InGaPAs [I212121] by PBE+D3(BJ) (remark: doubtful: it includes the strain energy of another functional's geometry) -> mixing energy relative to In2PAs and Ga2PAs in the P-4m2 structure 7.328 meV atom⁻¹